Computed values

compound & space group & case & method & remark & energy of formation [eV per atom] \\
\hline
half-Heusler YPtBi & - & - & DFT-PBE & - & -1.05 \\
Ge2TeS & - & ultrathin sheet & DFT (LDA) & - & -0.05 \\
BiInS3 & P21/m & - & PET-OMat-S (machine-learned potential) & - & -0.45 \\
K4AgAuSb2 & C2/m & - & DFT-PBEsol & doubtful: it includes the strain energy of another functional's geometry & -0.42 \\
La2AlGaO6 & R-3 & - & DFT-PBE & - & -2.99 \\
GeSi2O6 & C222 & - & DFT-PBE & doubtful: it includes the strain energy of another functional's geometry & -2.16 \\
CoRhAl4 & R-3m & - & PET-OMat-S (machine-learned potential) & - & -0.49 \\
BaSrCa2Ti4O12 & I4/mmm & - & DFT-PBEsol & doubtful: it includes the strain energy of another functional's geometry & -3.21 \\
Bi2Sb4TeSe8 & - & ultrathin sheet & DFT-PBE & doubtful: it includes the strain energy of another functional's geometry & -0.27 \\
Co5Cu & P-62m & - & WC & doubtful: it includes the strain energy of another functional's geometry & 0.07 \\
Nb6PtAu & Pm-3 & - & DFT (LDA) & - & -0.29 \\
SnGe & P63mc & - & DFT-PBE & doubtful: it includes the strain energy of another functional's geometry & 0.10 \\